Computed values

optB88-vdW//rev-vdW-DF2 run on reaction MoCp(CO)(NO)* → Mo(CO)(NO)* + (Cp)* on Mo(110) (remark: this method puts whole depositions too far uphill) finished: reaction energy (each species adsorbed separately) = 0.43 eV
r2SCAN+rVV10 run on amorphous SiO2 surface with an OH density of 4.1 nm⁻², reaction C5H9O2* + H* → tBuCOOH at a full inhibitor layer of pivalic acid (bound by tBuCOOH + OH* → C5H9O2* + H2O; 2.8 per nm²), surface cell area 1.45 nm² (remark: this method missed its lab check on layers' densities and losses; one patch of a glass that a learned potential made; the slab has a lower form) finished: reaction energy (to the adsorbed products) = 1.23 eV, reaction energy (to the separated products) = 2.06 eV, desorption energy of the gaseous product = 0.83 eV
RPBE//r2SCAN+rVV10 run on 2×1-reconstructed Si(001) with unrebonded SB steps, otherwise H-terminated, reaction GeH3* + H* → GeH2* + H2(g) (elimination from an adsorbed fragment; the group's H leaves with the other site's H) at two neighbouring atoms of a step's edge (Si-GeH3 and Si-H), 4.73 nm² supercell (remark: not checked against measurements; other bonds change too; the path's product lies well above the lowest) finished: reaction energy (to the separated products) = 1.92 eV, reaction energy (to the adsorbed products, before desorption) = 1.94 eV, desorption energy of the gaseous product = -0.02 eV
r2SCAN+rVV10 run on clean W(110), reaction HfCp(NMe2)3 → C11H22HfN3* + H* (by C-H scission; HfCp(NMe2)3 = (cyclopentadienyl)tris(dimethylamido)hafnium) at a full inhibitor layer of isopropanol (bound by iPrOH → C3H7O* + ½ H2; 4.0 per nm²), less one molecule per cell,, surface cell area 1.48 nm² (remark: not checked against measurements; a structure isn't fully relaxed) finished: reaction energy (from the separated reactants to the adsorbed products) = -0.38 eV
RPBE//rev-vdW-DF2 run on scission of surface-bound Al(CH3)3Cl into surface-bound Al(CH3)2Cl and CH3 on Rh(211) (remark: this method puts whole depositions too far uphill; a pose with a barely broken bond is lower) finished: reaction energy (each species adsorbed separately) = -1.66 eV
optB88-vdW//r2SCAN+rVV10 run on clean Ru(0001), reaction Hf(MeCp)2Me(OMe) → C14H19HfO* + H* (by C-H scission; Hf(MeCp)2Me(OMe) = methoxo(methyl)bis(methylcyclopentadienyl)hafnium) at a full inhibitor layer of butanal (bound by butanal → C4H7O* + ½ H2; 3.8 per nm²), surface cell area 1.57 nm² (remark: not checked against measurements; a product has no bond to the surface, and might desorb; the inhibitors move aside, over an unknown barrier) finished: reaction energy (from the separated reactants to the adsorbed products) = 0.40 eV
r2SCAN+rVV10//rev-vdW-DF2 run on Ir(CH2CCH2)_ads → Ir_ads + CH2CCH2_ads on iridium (111) (remark: this method puts whole depositions too far uphill) finished: reaction energy (each species adsorbed separately) = 0.12 eV
RPBE//rev-vdW-DF2 run on N(CH3)3* → CH3N(CH2)CH3* + H* on Cu(111) (remark: not checked against measurements) finished: reaction energy (each species adsorbed separately) = 0.70 eV
r2SCAN+rVV10 run on amorphous Si3N4 with 4.3×10¹⁴ cm⁻² NH2 and 4.3×10¹⁴ cm⁻² NH, reaction [CH3O3S]* + HfCl4 → Cl* + [CH3O3S]HfCl3 at a full inhibitor layer of methanesulfonic acid (bound by MeSO3H + NH2* → CH3SO3* + NH3; 3.4 per nm²), surface cell area 1.16 nm² (remark: not checked against measurements; its edge-sharing tetrahedra may be unusually reactive; one patch of a glass that a learned potential made; the slab has a lower form) finished: reaction energy (from the separated reactants to the adsorbed products) = -0.55 eV, reaction energy (from the separated reactants to the separated products) = 0.42 eV
rev-vdW-DF2 run on SiCl* + H* → HCl* + Si* on the Ni-terminated δ-Ni2Si(100) surface (b < a < c) (remark: not checked against measurements; the surface itself rearranges) finished: reaction energy (each species adsorbed separately) = 0.86 eV
r2SCAN+rVV10//rev-vdW-DF2 run on the reaction Al(N(CH3)2)(Cp)* → Al(Cp)* + N(CH3)2* on Al/Rh-terminated RhAl(110) (remark: this method puts whole depositions too far uphill) finished: reaction energy (each species adsorbed separately) = -0.18 eV
r2SCAN+rVV10//rev-vdW-DF2 run on the reaction SiCl2N(CH3)2* → SiClN(CH3)2* + Cl* on Si-terminated C54-TiSi2(111) (remark: not checked against measurements) finished: reaction energy (each species adsorbed separately) = 0.41 eV